Computed values

## NbWMo4 (Cmmm, no. 65)
r2SCAN meta-GGA results
CIELAB lightness: 80
a* value: 3
CIELAB b*: -2
CIELAB chroma C*: 3

## NaVCl2F4 (C2/m)
r2SCAN meta-GGA results
r2SCAN gap without SOC: 1.73 eV

## C22H36CuN6O12 (P-1, no. 2)
HSE06 hybrid DFT results
calculated energy band gap: 3.8 eV

## Rb2NpO2Cl4 (C2/m)
r²SCAN+rVV10 results
Np-site μ_spin magnitude (incl. SOC): 0.75 μB
total spin magnetization with SOC: 0.93 μB per formula unit

## ScZr5 (Cmmm, no. 65)
r2SCAN meta-GGA results
worst-axis ρ0λ: 10.5 ×10⁻¹⁶ Ω m²

## PdPt3Zn4 (I4/mmm, no. 139)
r2SCAN meta-GGA results
CIELAB lightness: 80
a* value: 0.00
CIELAB b*: 6
CIELAB chroma C*: 6

## Tl3Pu3HfS8 (R-3m, no. 166)
r²SCAN+rVV10 results
average volume of thallium atoms by Bader partitioning: 30.8 Å3
average volume of plutonium atoms by Bader partitioning: 20.5 Å3
average volume of hafnium atoms by Bader partitioning: 12.6 Å3
average volume of sulfur atoms by Bader partitioning: 29.4 Å3

## Mo2O2(PO4)(P2O7) (P-1, no. 2)
r²SCAN+U results
elastic shear modulus: 26.2 GPa
Young's modulus: 65.3 GPa
transverse contraction ratio: 0.25
volumetric mass density: 3.13 g/cm³
bulk modulus (K): 23.5 GPa
Ranganathan–Ostoja-Starzewski anisotropy index: 6.8